Computed values

At the PBEsol on HSE06 bands + SOC level, AlGa2InAs4 (I-42m) shows an electron mobility averaged over all directions at 300 K of 6071 cm² V⁻¹ s⁻¹, a mobility of electrons within the basal plane at T = 300 K of 6048 cm² V⁻¹ s⁻¹, a μ_e,∥c (300 K) of 6118 cm² V⁻¹ s⁻¹, a p-type carrier mobility at 300 K (orientational average) of 270.7 cm² V⁻¹ s⁻¹, a hole mobility perpendicular to the c axis at 300 K of 270.0 cm² V⁻¹ s⁻¹ and a hole mobility along the c axis at 300 K of 272.0 cm² V⁻¹ s⁻¹.
According to PBEsol on HSE06 bands + SOC, InPS4 (I-4) has an electron mobility averaged over all directions at 300 K of 58.03 cm² V⁻¹ s⁻¹, a mobility of electrons within the basal plane at T = 300 K of 63.19 cm² V⁻¹ s⁻¹, a μ_e,∥c (300 K) of 47.70 cm² V⁻¹ s⁻¹, a p-type carrier mobility at 300 K (orientational average) of 19.43 cm² V⁻¹ s⁻¹, a hole mobility perpendicular to the c axis at 300 K of 18.07 cm² V⁻¹ s⁻¹ and a hole mobility along the c axis at 300 K of 22.18 cm² V⁻¹ s⁻¹.
At the PBEsol on HSE06 bands + SOC level, ordered Mg0.5Zn0.5O (Pmmn) shows an electron mobility averaged over all directions at 300 K of 240.1 cm² V⁻¹ s⁻¹.
According to PBEsol on HSE06 bands + SOC, AuScGe (F-43m) has an electron mobility averaged over all directions at 300 K of 197.2 cm² V⁻¹ s⁻¹ and a p-type carrier mobility at 300 K (orientational average) of 758.2 cm² V⁻¹ s⁻¹.
At the PBEsol on HSE06 bands + SOC level, zinc silicon nitride (R3m) (+6.75% [1-100]/[0001] shear strain) shows an electron mobility averaged over all directions at 300 K of 721.5 cm² V⁻¹ s⁻¹ and a p-type carrier mobility at 300 K (orientational average) of 46.81 cm² V⁻¹ s⁻¹.
At the PBEsol on HSE06 bands + SOC level, TeO3 (R-3c) (+2.4% biaxial strain in the (0001) plane) shows an electron mobility averaged over all directions at 300 K of 82.50 cm² V⁻¹ s⁻¹, an average electron mobility in the strained plane at 300 K of 74.26 cm² V⁻¹ s⁻¹ and a mobility of electrons along the normal to the strained plane at T = 300 K of 98.98 cm² V⁻¹ s⁻¹.
At the PBEsol on HSE06 bands + SOC level, ordered Hf0.5Zr0.5S2 (C2/m) (uniaxial [010] strain of -3%) (remark: doubtful) shows an electron mobility averaged over all directions at 300 K of 60.45 cm² V⁻¹ s⁻¹, an electron mobility parallel to the applied stress at 300 K of 104.1 cm² V⁻¹ s⁻¹, an average electron mobility perpendicular to the stress at 300 K of 38.63 cm² V⁻¹ s⁻¹, a p-type carrier mobility at 300 K (orientational average) of 61.80 cm² V⁻¹ s⁻¹, a hole mobility parallel to the applied stress at 300 K of 115.1 cm² V⁻¹ s⁻¹ and a μ_p (⊥ stress, avg., 300 K) of 35.14 cm² V⁻¹ s⁻¹.
At the PBEsol on HSE06 bands + SOC level, Sc2S2Te (Immm) ((100) biaxial strain, ε = +1.5%) shows an electron mobility averaged over all directions at 300 K of 49.94 cm² V⁻¹ s⁻¹, an average electron mobility in the strained plane at 300 K of 55.53 cm² V⁻¹ s⁻¹, a mobility of electrons along the normal to the strained plane at T = 300 K of 38.76 cm² V⁻¹ s⁻¹, a p-type carrier mobility at 300 K (orientational average) of 132.7 cm² V⁻¹ s⁻¹, a mean mobility of holes parallel to the strained plane at 300 K of 74.74 cm² V⁻¹ s⁻¹ and a p-type carrier mobility at 300 K, perpendicular to the plane of applied strain of 248.6 cm² V⁻¹ s⁻¹.
According to PBEsol on HSE06 bands + SOC, 2H-WS2 (P63/mmc) (+2% uniaxial strain along [11-20]) has an electron mobility averaged over all directions at 300 K of 288.5 cm² V⁻¹ s⁻¹, an electron mobility parallel to the applied stress at 300 K of 408.0 cm² V⁻¹ s⁻¹, an average electron mobility perpendicular to the stress at 300 K of 228.7 cm² V⁻¹ s⁻¹, a p-type carrier mobility at 300 K (orientational average) of 1048 cm² V⁻¹ s⁻¹, a hole mobility parallel to the applied stress at 300 K of 1403 cm² V⁻¹ s⁻¹ and a μ_p (⊥ stress, avg., 300 K) of 871.1 cm² V⁻¹ s⁻¹.
According to PBEsol on HSE06 bands + SOC, Ga2ZnGeN4 (Pmm2) has an electron mobility averaged over all directions at 300 K of 1348 cm² V⁻¹ s⁻¹ and a p-type carrier mobility at 300 K (orientational average) of 56.43 cm² V⁻¹ s⁻¹.
According to PBEsol on HSE06 bands + SOC, Mg2SSe (P-4m2) (-1.2% uniaxial strain along [001]) has an electron mobility averaged over all directions at 300 K of 237.8 cm² V⁻¹ s⁻¹, an electron mobility parallel to the applied stress at 300 K of 243.3 cm² V⁻¹ s⁻¹, an average electron mobility perpendicular to the stress at 300 K of 235.1 cm² V⁻¹ s⁻¹, a p-type carrier mobility at 300 K (orientational average) of 13.41 cm² V⁻¹ s⁻¹, a hole mobility parallel to the applied stress at 300 K of 9.467 cm² V⁻¹ s⁻¹ and a μ_p (⊥ stress, avg., 300 K) of 15.38 cm² V⁻¹ s⁻¹.
According to PBEsol on HSE06 bands + SOC, BeTe (F-43m) (+2.4% biaxial strain in the (110) plane) has an electron mobility averaged over all directions at 300 K of 289.5 cm² V⁻¹ s⁻¹, an average electron mobility in the strained plane at 300 K of 313.1 cm² V⁻¹ s⁻¹, a mobility of electrons along the normal to the strained plane at T = 300 K of 242.2 cm² V⁻¹ s⁻¹, a p-type carrier mobility at 300 K (orientational average) of 570.7 cm² V⁻¹ s⁻¹, a mean mobility of holes parallel to the strained plane at 300 K of 378.5 cm² V⁻¹ s⁻¹ and a p-type carrier mobility at 300 K, perpendicular to the plane of applied strain of 955.1 cm² V⁻¹ s⁻¹. When unstrained BeTe (zincblende, F-43m) is measured, the hole mobility is 20 cm²/(V s) (298 K).
At the PBEsol on HSE06 bands + SOC level, ordered Mg0.5Cd0.5Se (R3m) shows an electron mobility averaged over all directions at 300 K of 416.7 cm² V⁻¹ s⁻¹, a mobility of electrons within the basal plane at T = 300 K of 422.1 cm² V⁻¹ s⁻¹, a μ_e,∥c (300 K) of 405.9 cm² V⁻¹ s⁻¹, a p-type carrier mobility at 300 K (orientational average) of 36.62 cm² V⁻¹ s⁻¹, a hole mobility perpendicular to the c axis at 300 K of 49.65 cm² V⁻¹ s⁻¹ and a hole mobility along the c axis at 300 K of 10.58 cm² V⁻¹ s⁻¹.
At the PBEsol on HSE06 bands + SOC level, AlMgIrTi (F-43m) shows an electron mobility averaged over all directions at 300 K of 10.77 cm² V⁻¹ s⁻¹ and a p-type carrier mobility at 300 K (orientational average) of 73.31 cm² V⁻¹ s⁻¹.
At the PBEsol on HSE06 bands + SOC level, defect stannite zinc indium selenide shows an electron mobility averaged over all directions at 300 K of 587.6 cm² V⁻¹ s⁻¹, a mobility of electrons within the basal plane at T = 300 K of 627.9 cm² V⁻¹ s⁻¹, a μ_e,∥c (300 K) of 507.0 cm² V⁻¹ s⁻¹, a p-type carrier mobility at 300 K (orientational average) of 89.11 cm² V⁻¹ s⁻¹, a hole mobility perpendicular to the c axis at 300 K of 100.6 cm² V⁻¹ s⁻¹ and a hole mobility along the c axis at 300 K of 66.06 cm² V⁻¹ s⁻¹. Experiment gives ZnIn2Se4 (I-4) an electron mobility of 35 cm²/(V s) (298 K, n-type, rough guide value). Experiment gives ZnIn2Se4 (defect chalcopyrite, I-4) an electron mobility of 35 cm²/(V s) (298 K). Experiment gives ZnIn2Se4 (phase not stated) an electron mobility of 35 cm²/(V s).
At the PBEsol on HSE06 bands + SOC level, B4P3Sb (Amm2) (remark: doubtful) shows an electron mobility averaged over all directions at 300 K of 687.1 cm² V⁻¹ s⁻¹, an electron mobility parallel to the applied stress at 300 K of 520.0 cm² V⁻¹ s⁻¹, an average electron mobility perpendicular to the stress at 300 K of 770.6 cm² V⁻¹ s⁻¹, a p-type carrier mobility at 300 K (orientational average) of 2148 cm² V⁻¹ s⁻¹, a hole mobility parallel to the applied stress at 300 K of 3952 cm² V⁻¹ s⁻¹ and a μ_p (⊥ stress, avg., 300 K) of 1246 cm² V⁻¹ s⁻¹.
At the PBEsol on HSE06 bands + SOC level, AlGa2P3 (I-4m2) shows an electron mobility averaged over all directions at 300 K of 312.7 cm² V⁻¹ s⁻¹, a mobility of electrons within the basal plane at T = 300 K of 307.8 cm² V⁻¹ s⁻¹, a μ_e,∥c (300 K) of 322.6 cm² V⁻¹ s⁻¹, an average electron mobility in the strained plane at 300 K of 307.8 cm² V⁻¹ s⁻¹, a mobility of electrons along the normal to the strained plane at T = 300 K of 322.6 cm² V⁻¹ s⁻¹ and a p-type carrier mobility at 300 K (orientational average) of 181.7 cm² V⁻¹ s⁻¹.
According to PBEsol on HSE06 bands + SOC, TiSiC2 (P-4m2) (remark: doubtful) has an electron mobility averaged over all directions at 300 K of 710.6 cm² V⁻¹ s⁻¹, a mobility of electrons within the basal plane at T = 300 K of 862.4 cm² V⁻¹ s⁻¹, a μ_e,∥c (300 K) of 407.0 cm² V⁻¹ s⁻¹, an electron mobility parallel to the applied stress at 300 K of 407.0 cm² V⁻¹ s⁻¹, an average electron mobility perpendicular to the stress at 300 K of 862.4 cm² V⁻¹ s⁻¹ and a p-type carrier mobility at 300 K (orientational average) of 254.5 cm² V⁻¹ s⁻¹.
At the PBEsol on HSE06 bands + SOC level, RbZnP (P-6m2) shows an electron mobility averaged over all directions at 300 K of 385.5 cm² V⁻¹ s⁻¹, a mobility of electrons within the basal plane at T = 300 K of 445.3 cm² V⁻¹ s⁻¹, a μ_e,∥c (300 K) of 265.9 cm² V⁻¹ s⁻¹, a p-type carrier mobility at 300 K (orientational average) of 45.20 cm² V⁻¹ s⁻¹, a hole mobility perpendicular to the c axis at 300 K of 66.31 cm² V⁻¹ s⁻¹ and a hole mobility along the c axis at 300 K of 2.995 cm² V⁻¹ s⁻¹.
According to PBEsol on HSE06 bands + SOC, chalcopyrite beryllium silicon nitride has an electron mobility averaged over all directions at 300 K of 1343 cm² V⁻¹ s⁻¹, a mobility of electrons within the basal plane at T = 300 K of 1621 cm² V⁻¹ s⁻¹, a p-type carrier mobility at 300 K (orientational average) of 67.40 cm² V⁻¹ s⁻¹, a hole mobility perpendicular to the c axis at 300 K of 66.80 cm² V⁻¹ s⁻¹ and a hole mobility along the c axis at 300 K of 68.61 cm² V⁻¹ s⁻¹.
At the PBEsol on HSE06 bands + SOC level, ordered Sc0.75Al0.25N (Cmmm) ((001) biaxial strain, ε = -1%) shows an electron mobility averaged over all directions at 300 K of 850.9 cm² V⁻¹ s⁻¹, an average electron mobility in the strained plane at 300 K of 736.5 cm² V⁻¹ s⁻¹, a mobility of electrons along the normal to the strained plane at T = 300 K of 1080 cm² V⁻¹ s⁻¹, a p-type carrier mobility at 300 K (orientational average) of 536.8 cm² V⁻¹ s⁻¹, a mean mobility of holes parallel to the strained plane at 300 K of 575.9 cm² V⁻¹ s⁻¹ and a p-type carrier mobility at 300 K, perpendicular to the plane of applied strain of 458.6 cm² V⁻¹ s⁻¹.
At the PBEsol on HSE06 bands + SOC level, Ga2BeSiN4 (I-42m) shows an electron mobility averaged over all directions at 300 K of 414.3 cm² V⁻¹ s⁻¹, a mobility of electrons within the basal plane at T = 300 K of 322.7 cm² V⁻¹ s⁻¹, a μ_e,∥c (300 K) of 597.5 cm² V⁻¹ s⁻¹, a p-type carrier mobility at 300 K (orientational average) of 99.09 cm² V⁻¹ s⁻¹, a hole mobility perpendicular to the c axis at 300 K of 99.14 cm² V⁻¹ s⁻¹ and a hole mobility along the c axis at 300 K of 98.99 cm² V⁻¹ s⁻¹.
At the PBEsol on HSE06 bands + SOC level, InGaAlP3 (P3m1) shows an electron mobility averaged over all directions at 300 K of 678.4 cm² V⁻¹ s⁻¹, a mobility of electrons within the basal plane at T = 300 K of 830.7 cm² V⁻¹ s⁻¹, a μ_e,∥c (300 K) of 373.9 cm² V⁻¹ s⁻¹, a p-type carrier mobility at 300 K (orientational average) of 152.4 cm² V⁻¹ s⁻¹, a hole mobility perpendicular to the c axis at 300 K of 207.3 cm² V⁻¹ s⁻¹ and a hole mobility along the c axis at 300 K of 42.54 cm² V⁻¹ s⁻¹.
According to PBEsol on HSE06 bands + SOC, ordered Sc0.5In0.5N (C2/m) has an electron mobility averaged over all directions at 300 K of 246.0 cm² V⁻¹ s⁻¹, an electron mobility parallel to the applied stress at 300 K of 171.7 cm² V⁻¹ s⁻¹ and an average electron mobility perpendicular to the stress at 300 K of 283.1 cm² V⁻¹ s⁻¹.
According to PBEsol on HSE06 bands + SOC, AlGa2PSb2 (I-4m2) has an electron mobility averaged over all directions at 300 K of 706.3 cm² V⁻¹ s⁻¹, a mobility of electrons within the basal plane at T = 300 K of 769.1 cm² V⁻¹ s⁻¹, a μ_e,∥c (300 K) of 580.6 cm² V⁻¹ s⁻¹, a p-type carrier mobility at 300 K (orientational average) of 1100 cm² V⁻¹ s⁻¹, a hole mobility perpendicular to the c axis at 300 K of 1321 cm² V⁻¹ s⁻¹ and a hole mobility along the c axis at 300 K of 659.7 cm² V⁻¹ s⁻¹.
According to PBEsol on HSE06 bands + SOC, MgCdSSe (Pmm2) has an electron mobility averaged over all directions at 300 K of 296.4 cm² V⁻¹ s⁻¹ and a p-type carrier mobility at 300 K (orientational average) of 30.67 cm² V⁻¹ s⁻¹.
At the PBEsol on HSE06 bands + SOC level, hafnium germanate (Cmmm) (under an applied pressure of 5 GPa) shows an electron mobility averaged over all directions at 300 K of 199.7 cm² V⁻¹ s⁻¹.
At the PBEsol on HSE06 bands + SOC level, wurtzite boron nitride (uniaxial [11-20] strain of -1.2%) shows an electron mobility averaged over all directions at 300 K of 2688 cm² V⁻¹ s⁻¹, an electron mobility parallel to the applied stress at 300 K of 2695 cm² V⁻¹ s⁻¹, an average electron mobility perpendicular to the stress at 300 K of 2684 cm² V⁻¹ s⁻¹, a p-type carrier mobility at 300 K (orientational average) of 741.9 cm² V⁻¹ s⁻¹, a hole mobility parallel to the applied stress at 300 K of 1333 cm² V⁻¹ s⁻¹ and a μ_p (⊥ stress, avg., 300 K) of 446.3 cm² V⁻¹ s⁻¹. Experimentally, unstrained BN (cubic, F-43m) has an electron mobility of 200 cm²/(V s) (300 K) and a hole mobility of 500 cm²/(V s) (300 K).
At the PBEsol on HSE06 bands + SOC level, GaAlN2 (Pmn21) shows an electron mobility averaged over all directions at 300 K of 915.3 cm² V⁻¹ s⁻¹, an average electron mobility in the strained plane at 300 K of 1006 cm² V⁻¹ s⁻¹, a mobility of electrons along the normal to the strained plane at T = 300 K of 734.5 cm² V⁻¹ s⁻¹, a p-type carrier mobility at 300 K (orientational average) of 62.24 cm² V⁻¹ s⁻¹, a mean mobility of holes parallel to the strained plane at 300 K of 77.66 cm² V⁻¹ s⁻¹ and a p-type carrier mobility at 300 K, perpendicular to the plane of applied strain of 31.40 cm² V⁻¹ s⁻¹. Experimentally, Al0.5Ga0.5N (alloy, P63mc) has an electron mobility of 74 cm²/(V s) (film, 4.4e+18 carriers per cm³, n-type, Si-In co-doped). Experimentally, Al0.5Ga0.5N (alloy, wurtzite, P63mc) has a hole mobility of 2.7 cm²/(V s) (film, 2.2e+17 carriers per cm³, p-type, Mg-doped, on AlN/sapphire template).
At the PBEsol on HSE06 bands + SOC level, IGZO (R3m) shows an electron mobility averaged over all directions at 300 K of 328.7 cm² V⁻¹ s⁻¹, a mobility of electrons within the basal plane at T = 300 K of 347.4 cm² V⁻¹ s⁻¹, a μ_e,∥c (300 K) of 291.5 cm² V⁻¹ s⁻¹, an average electron mobility in the strained plane at 300 K of 319.4 cm² V⁻¹ s⁻¹ and a mobility of electrons along the normal to the strained plane at T = 300 K of 347.4 cm² V⁻¹ s⁻¹. When InGaZnO4 (amorphous) is measured, the electron mobility is 2.5 cm²/(V s) (Hall mobility, low-quality film (low laser fluence), as deposited, 3-5e19 carriers per cm3) and the electron mobility is 15 cm²/(V s) (Hall mobility, high-quality film, as deposited, 3-5e19 carriers per cm3).
According to PBEsol on HSE06 bands + SOC, Al2YScN4 (P2/m) has an electron mobility averaged over all directions at 300 K of 356.2 cm² V⁻¹ s⁻¹ and a p-type carrier mobility at 300 K (orientational average) of 239.2 cm² V⁻¹ s⁻¹.
According to PBEsol on HSE06 bands + SOC, AuCaSrP (F-43m) has an electron mobility averaged over all directions at 300 K of 247.5 cm² V⁻¹ s⁻¹ and a p-type carrier mobility at 300 K (orientational average) of 430.5 cm² V⁻¹ s⁻¹.